Calculated properties

[DFT-PBEsol] ordered CdTe0.75Se0.25 [P63mc]: density = 5.771 g/cm³, mean distance to the nearest neighbour = 2.709 Å, lattice constant a = 9.042 Å, lattice constant c = 7.407 Å, mean distance from Te to its 4 nearest neighbours = 2.812 Å, mean distance from Se to its 4 nearest neighbours = 2.656 Å
[DFT-r2SCAN] hafnium zirconium nitride (HfZr2N3) [P-3m1], Nb substitutional on Zr (Nb_{Zr}), site fraction 1/8: density of states within about 0.4 eV of the Fermi level = 0.328 states/eV per atom
[PBE+D3(BJ)] rhombohedral MoS2, atomically thin sheet, 3-layer stack: cleavage energy = 0.6 J/m2
[DFT-r2SCAN] intermetallic Zr2Ag [I4/mmm], (001) surface, slab thickness = 11.9 Å (remark: doubtful: it includes the strain energy of another functional's geometry): surface energy = 2.4 J/m2
[DFT-r2SCAN] platinum palladium nickel silicide (PtPd2Ni3Si3) [Amm2], (010) surface, slab thickness = 10.6 Å: density of states within about 0.2 eV of the Fermi level = 0.329 states/eV per atom
[DFT-PBE] NbMoS2Se2 [P3m1], W substituting for Mo, 1 in 4 (remark: doubtful: it includes the strain energy of another functional's geometry): substitution energy = 0.2 eV
[PET-OMat-S (machine-learned potential)] gamma-Nb4N3 [I4/mmm], (100) surface, 8.7 Å film: surface energy = 1.3 J/m2
[DFT-r2SCAN] yttrium indium oxide (YInO3) [R32]: lattice constant a = 5.632 Å, lattice constant c = 15.02 Å
[DFT-PBE] nickel cobalt silicide (NiCoSi4) [R-3m], Pt substitutional on Ni (Pt_{Ni}), site fraction 1/4: density of states within about 0.4 eV of the Fermi level = 0.215 states/eV per atom
[DFT-PBE] HfZrSi2O8 [I-4m2], neutral Si vacancy (V_{Si}) (site 2 of 2), 36-site supercell: net spin moment of the cell = 3.998 μB, largest spin moment on one atom = 0.695 μB
[HSE06@PBE] Sn3SSe5 [Cm], atomically thin sheet, 2-layer stack (remark: doubtful): ionization energy = 6.4 eV
[DFT-r2SCAN] intermetallic CoNiCu, (100)-oriented film, t_film ≈ 12 Å, surface ∥ parent {0001}_hex, Ru replacing the outermost Co: calculated band gap = 0.0 eV
[PBE+D3(BJ)] indium gallium aluminum nitride (In2GaAl3N6) [P31m], Si substitutional on Al (Si_{Al}), site fraction 1/9: calculated widest gap near the Fermi level = 1.286 eV, calculated gap between filled and empty levels = 0.000 eV
[PET-OMAD-S (machine-learned potential)] ordered ScAl1.5Ga0.5 [R-3m]: shear modulus (Hill average) = 60.90 GPa, Young's modulus (Hill average) = 146.7 GPa, highest zone-centre vibration of the computed cell = 452.1 cm⁻¹, energy of mixing from ScAl2 and ScGa2 in the Fd-3m structure = -15.53 meV/atom, Poisson's ratio (Hill average) = 0.204, longitudinal speed of sound in a polycrystal = 6.551 km/s
[DFT-PBEsol] ordered W0.75Mo0.25O3 [P4], F substitutional on O (F_{O}) (site 6 of 6), site fraction 1/24: lattice constant a = 5.319 Å, lattice constant c = 7.819 Å, mean distance from the doped site to its nearest neighbour = 2.004 Å, change in volume per atom = 2.435 %
[rVV10] InGaNSb [Cm]: lattice constant a = 17.80 Å, lattice constant b = 3.342 Å, lattice constant c = 5.919 Å, density = 6.147 g/cm³, mean distance to the nearest neighbour = 2.234 Å, β of the conventional cell = 100.6 °
[BLYP] cobalt tungsten phosphide (CoWP) [Pnma], (010) surface, slab thickness = 5.6 Å: work function = 4.2 eV
[DFT-PBEsol] Mg2ZnCd3SSe5 [P3m1]: hole mass (harmonic mean over directions) = 0.307 m_e
[DFT-PBE] Ge3N4 [I-43d], neutral N vacancy, 28-atom cell: mean outward shift of the defect site's first shell of neighbours = -0.087 Å, largest shift of a host atom = 0.119 Å
[PET-OMat-S (machine-learned potential)] Pt4Bi7Sb [R3], neutral Pt-on-Bi antisite (site 3 of 3), 24-atom cell, from the pure elements: defect formation energy = 1.2 eV
[DFT-PBEsol] cobalt chromium silicide (CoCrSi2) [P21]: shortest distance between two atoms = 2.254 Å
[DFT-PBE] AgInSn [Cm] (remark: doubtful): mean Fermi velocity = 10.10 10⁵ m/s
[PET-OMat-S (machine-learned potential)] MgCd3S2Se2 [Cm]: energy of formation = -0.8 eV/atom
[rev-vdW-DF2] GeSb2Te4 [R-3m], Bi substituting for Ge, 1 in 4: density of states within about 0.4 eV of the Fermi level = 0.456 states/eV per atom